Simulation summary

Task: estimate the HSE12s result for the (001) surface of anticotunnite lithium oxide (8.7 Å film).
Answer: E_vac − E_VBM 4.87 eV